First-principles data

| compound | symmetry | case | functional | volume [Å³/atom] |
|---|---|---|---|---|
| ordered CuIn0.5Ga0.5O2 | Pnnm | +1% (100) biaxial strain | PBE | 13 |
| In2SSeTe | R3m | - | LDA | 25 |
| Pb2SiN4 | Imma | - | PBEsol | 13 |
| In3GaTe2Se2 | P3m1 | - | PBE+D3(BJ) | 31 |
| NiO2 | R-3m | - | LDA | 10 |
| BiTaSc2N4 | P-6m2 | ε_[1-100] = +3%, uniaxial | PBE | 13 |
| AlBiSe3 | R3c | - | MACE-MPA-0 (machine-learned potential) | 26 |
| Li2ZnO2 | P21/c | - | PBE | 11 |